First-principles data

orthorhombic Ca3ZnO4 in Cmmm, -0.8% uniaxial strain along [001] by rigid-ion Morse (force field) -> total energy per atom referenced to zero strain 0.337 meV atom⁻¹, σ_uniaxial (tensile > 0) -1.067 GPa
triclinic Be2Zn3CdSe4Te2 in P1 by r²SCAN -> direction-averaged optical dielectric constant 6.675, isotropically averaged refractive index n(λ → ∞) 2.583
Au3Sn in Pmmn by PET-OMAD-S (machine-learned potential) -> G_Hill 20.20 GPa, isotropic Young's modulus in the Voigt–Reuss–Hill (VRH) scheme 57.30 GPa, polycrystalline Poisson's ratio ν (Hill average) 0.419, polycrystalline P-wave velocity 3.004 km s⁻¹, polycrystalline shear wave velocity 1.124 km s⁻¹, Θ_D (elastic) 143.8 K
tetragonal Mg2GeSiAs4 in I-4 by GGA-PBEsol -> formation energy per atom -0.26 eV/atom
tetragonal Ti2AgCu in P4mm by LAK -> calculated VBM–CBM gap 0.00 eV
orthorhombic LiSb3O4Cl2 in Amm2, +1% biaxial strain in the (100) plane by PBE0 -> calculated lowest direct band-gap energy E_dir 4.173 eV, total energy per atom referenced to zero strain 1.321 meV atom⁻¹, mean in-plane stress (negative in compression) 1.246 GPa
monoclinic Ba3Sr3S2Se4 in Cm by GGA-PBEsol -> cell volume per atom 31.3 A^3/atom
orthorhombic YZrB4 in Immm by r²SCAN -> density of states within about 0.2 eV of the Fermi energy 0.198 states/eV per atom, Drude ħω_p (rms average over x, y and z) 4.978 eV, directionally averaged resistivity–mean free path product 14.70 10⁻¹⁶ Ω m²